Computed values

Ga-terminated GaSb(001)/Al2O3 heterostructure, Sb atom (bonded to 3 Ga at 2.61 to 2.68 Å; 2.1 Å into the GaSb from the interface) in a stack
functional: r2SCAN ΔSCF on HSE06 geometries
remark: atoms' shifts narrowly missed their lab check; one small model of the interface
core-level Sb 3d binding-energy shift (relative to the mean line inside the GaSb): -0.52 eV

monoclinic ZrO2, Sb-for-Zr substitution, charge -1, atom: Sb with 7 O at 2.04 to 2.60 Å, part of the defect
functional: HSE06 ΔSCF on r2SCAN geometries
remark: such values missed their lab check, which had only other elements
core-level Sb 3d binding-energy shift (relative to Sb on Zr's site at charge +1): -1.88 eV

beta-Si3N4 (P63/m), Sb on N's site, charge 0, on the N site with 3 Si at 1.73 to 1.74 Å, atom: Sb with 4 Si at 2.34 to 2.91 Å and 4 N at 2.83 to 2.88 Å, part of the defect
functional: PBEsol ΔSCF on r2SCAN geometries
remark: such values missed their lab check, which had only other elements
core-level Sb 3d binding-energy shift (relative to Sb on Si's site at charge +1): -4.11 eV

ordered Hf0.5Zr0.5O2 (Pc, monoclinic), Sb-for-Hf substitution, polar orthorhombic phase, Hf and Zr in alternate (001) planes, charge -1, atom: Sb with 7 O at 2.07 to 2.63 Å, part of the defect
functional: HSE06 ΔSCF on r2SCAN geometries
remark: such values missed their lab check, which had only other elements
core-level Sb 3d binding-energy shift (relative to Sb on Hf's site at charge +1): -1.82 eV